{"formula": "rhombohedral BN", "case": "2D sheet, 2 layers", "xc": "rev-vdW-DF2", "m_h* (harmonic average over directions) [m_0]": 1.323}
{"formula": "SrCdSbF", "sg": "P4/nmm", "xc": "RPBE", "remark": "doubtful", "m_h* (harmonic average over directions) [m_0]": 0.291}